[r2SCAN] monoclinic Cs2CaSnO4 (P2/m, #10): mean distance from the Cs site to its 6 nearest neighbours = 3.043 Å
[mBEEF] Cr4VSe8 (P-3m1): net moment = 1.01 μB/atom
[LDA] NiAs-type AlAs (P63/mmc, #194), -2% biaxial strain in the (0001) plane (remark: doubtful): energy relative to the unstrained cell = 6.931 meV/atom
[WC] tetragonal Sr2Ca2Bi2Se (I4/mmm, #139): energy of formation = -1.21 eV/atom
[r²SCAN+rVV10] rhombohedral Fe2Sb3 (R-3c, #167): density of states within about 0.2 eV of the Fermi level = 0.674 states/eV per atom, spin polarisation near the Fermi level = -26.57 %, largest spin moment on one atom = 2.437 μB
[r2SCAN] tetragonal Pt5Co2Sn (I4/mmm, #139): elastic constant C13 = 168.3 GPa, elastic constant C33 = 266.6 GPa, elastic constant C44 = 55.23 GPa, largest spin moment on one atom = 2.194 μB, Poisson's ratio (Hill average) = 0.367, longitudinal speed of sound in a polycrystal = 4.162 km/s
[CAM-B3LYP] tetragonal Sr2LuO3F (P4/nmm, #129): theoretical smallest direct gap = 7.600 eV
[PET-OMAD-S (machine-learned potential)] tetragonal PdAgSn4 (P4/mmm, #123): volume = 23.5 Å³/atom
[HSE06] orthorhombic GaAl5As6 (Pmm2, #25): theoretical smallest direct gap = 2.107 eV
[PET-OMat-S (machine-learned potential)] rhombohedral BaPb3 (R-3m, #166), +1.6% biaxial strain in the (0001) plane: volume = 35.5 Å³/atom
[rVV10] trigonal TiPt2Se3Te3 (P3m1, #156), on the lattice of HfPt2Se3Te3: elastic constant C33 = 32.03 GPa, elastic constant C44 = 16.56 GPa, Poisson's ratio (Hill average) = 0.248
[PET-OMat-S (machine-learned potential)] orthorhombic BaSrMg2In6 (C222, #21), -3% biaxial strain in the (001) plane: volume = 28.6 Å³/atom